Calculated properties

| formula | symmetry | case | theory | remark | result |
|---|---|---|---|---|---|
| LiCu2Ge | Fm-3m | r2SCAN structure | GGA-PBEsol | - | ballistic conductance per area (across the (001) plane) 0.817 ×10¹⁵ S/m²; ballistic conductance per area (across the (110) plane) 0.793 ×10¹⁵ S/m²; ballistic conductance per area (across the (111) plane) 0.807 ×10¹⁵ S/m² |
| Ca₂Pd₂Ag | Immm | relaxed using the r2SCAN functional, a the shortest axis and c the longest | r2SCAN+SOC | - | ballistic conductance per area (across the (001) plane) 0.346 ×10¹⁵ S/m²; ballistic conductance per area (across the (100) plane) 0.438 ×10¹⁵ S/m²; ballistic conductance per area (across the (010) plane) 0.463 ×10¹⁵ S/m²; ballistic conductance per area (across the (110) plane) 0.459 ×10¹⁵ S/m²; ballistic conductance per area (across the (101) plane) 0.448 ×10¹⁵ S/m²; ballistic conductance per area (across the (011) plane) 0.439 ×10¹⁵ S/m² |
| alpha-V₃S | - | r2SCAN-relaxed structure | HSE06 hybrid DFT | - | ballistic conductance per area (across the (001) plane) 0.456 ×10¹⁵ S/m²; ballistic conductance per area (across the (100) plane) 0.267 ×10¹⁵ S/m²; ballistic conductance per area (across the (110) plane) 0.256 ×10¹⁵ S/m²; ballistic conductance per area (across the (101) plane) 0.428 ×10¹⁵ S/m²; ballistic conductance per area (across the (111) plane) 0.407 ×10¹⁵ S/m² |
| Zr₉Ni₁₁ | I4/m | r2SCAN-relaxed structure | r2SCAN+SOC | - | ballistic conductance per area (across the (001) plane) 0.282 ×10¹⁵ S/m²; ballistic conductance per area (across the (100) plane) 0.293 ×10¹⁵ S/m²; ballistic conductance per area (across the (110) plane) 0.291 ×10¹⁵ S/m²; ballistic conductance per area (across the (101) plane) 0.288 ×10¹⁵ S/m²; ballistic conductance per area (across the (111) plane) 0.288 ×10¹⁵ S/m² |
| HfSn | P213 | r2SCAN structure | r2SCAN+SOC | the lattice has imaginary phonons at 295 K in one or more functionals | ballistic conductance per area (across the (001) plane) 0.455 ×10¹⁵ S/m²; ballistic conductance per area (across the (110) plane) 0.457 ×10¹⁵ S/m²; ballistic conductance per area (across the (111) plane) 0.460 ×10¹⁵ S/m² |
| Sr₃Ag₂ | R3̄ | r2SCAN-relaxed structure | r2SCAN meta-GGA | - | ballistic conductance per area (across the (0001) plane) 0.269 ×10¹⁵ S/m²; ballistic conductance per area (across the (10-10) plane) 0.222 ×10¹⁵ S/m²; ballistic conductance per area (across the (11-20) plane) 0.223 ×10¹⁵ S/m²; ballistic conductance per area (across the (10-11) plane) 0.235 ×10¹⁵ S/m² |
| Hf₂Ga | I4/mcm | r2SCAN-relaxed structure | r2SCAN meta-GGA | - | ballistic conductance per area (across the (001) plane) 0.757 ×10¹⁵ S/m²; ballistic conductance per area (across the (100) plane) 0.516 ×10¹⁵ S/m²; ballistic conductance per area (across the (110) plane) 0.509 ×10¹⁵ S/m²; ballistic conductance per area (across the (101) plane) 0.719 ×10¹⁵ S/m²; ballistic conductance per area (across the (111) plane) 0.683 ×10¹⁵ S/m² |
| YPdGe | Imm2 | r²SCAN geometry, a < c < b setting | LAK | - | ballistic conductance per area (across the (001) plane) 0.211 ×10¹⁵ S/m²; ballistic conductance per area (across the (100) plane) 0.419 ×10¹⁵ S/m²; ballistic conductance per area (across the (010) plane) 0.201 ×10¹⁵ S/m²; ballistic conductance per area (across the (110) plane) 0.413 ×10¹⁵ S/m²; ballistic conductance per area (across the (101) plane) 0.380 ×10¹⁵ S/m²; ballistic conductance per area (across the (011) plane) 0.214 ×10¹⁵ S/m² |
| CaPdIn₂ | Cmcm | r²SCAN geometry, a < c < b setting | r2SCAN+SOC | - | ballistic conductance per area (across the (111) plane) 0.476 ×10¹⁵ S/m² |
| L12 LuPd₃ | - | r2SCAN-relaxed structure | GGA-PBEsol | - | ballistic conductance per area (across the (001) plane) 0.556 ×10¹⁵ S/m²; ballistic conductance per area (across the (110) plane) 0.609 ×10¹⁵ S/m²; ballistic conductance per area (across the (111) plane) 0.643 ×10¹⁵ S/m² |
| L12 PdCu₃ | Pm3̄m | - | GGA-PBEsol | not checked against measurements | ballistic conductance per area (across the (001) plane) 0.890 ×10¹⁵ S/m²; ballistic conductance per area (across the (110) plane) 0.960 ×10¹⁵ S/m²; ballistic conductance per area (across the (111) plane) 0.932 ×10¹⁵ S/m²; ballistic conductance per area (mean over all planes) 0.931 ×10¹⁵ S/m² |
| MgIn | P4/mmm | - | HSE06 hybrid DFT | not checked against measurements | ballistic conductance per area (across the (001) plane) 0.861 ×10¹⁵ S/m²; ballistic conductance per area (across the (100) plane) 0.926 ×10¹⁵ S/m²; ballistic conductance per area (across the (110) plane) 1.01 ×10¹⁵ S/m²; ballistic conductance per area (across the (101) plane) 0.908 ×10¹⁵ S/m²; ballistic conductance per area (across the (111) plane) 0.996 ×10¹⁵ S/m²; ballistic conductance per area (mean over all planes) 0.945 ×10¹⁵ S/m² |
| Y2Ir3Si5 | Ibam | r2SCAN structure, axes c < a < b | r2SCAN meta-GGA | - | ballistic conductance per area (across the (001) plane) 0.294 ×10¹⁵ S/m²; ballistic conductance per area (across the (100) plane) 0.217 ×10¹⁵ S/m²; ballistic conductance per area (across the (010) plane) 0.236 ×10¹⁵ S/m²; ballistic conductance per area (across the (110) plane) 0.236 ×10¹⁵ S/m²; ballistic conductance per area (across the (101) plane) 0.280 ×10¹⁵ S/m²; ballistic conductance per area (across the (011) plane) 0.283 ×10¹⁵ S/m² |
| Re₂P | Pnma | r2SCAN-optimized geometry with lattice parameters b < a < c | LAK | - | ballistic conductance per area (across the (111) plane) 0.560 ×10¹⁵ S/m² |
| CaNiIn4 | Cmcm | r2SCAN structure, axes a < c < b | r2SCAN+SOC | - | ballistic conductance per area (across the (111) plane) 0.513 ×10¹⁵ S/m² |
| KNb₄O₆ | P4/mmm | r2SCAN-relaxed structure | r2SCAN meta-GGA | - | ballistic conductance per area (across the (001) plane) 0.340 ×10¹⁵ S/m²; ballistic conductance per area (across the (100) plane) 0.375 ×10¹⁵ S/m²; ballistic conductance per area (across the (110) plane) 0.327 ×10¹⁵ S/m²; ballistic conductance per area (across the (101) plane) 0.396 ×10¹⁵ S/m²; ballistic conductance per area (across the (111) plane) 0.359 ×10¹⁵ S/m² |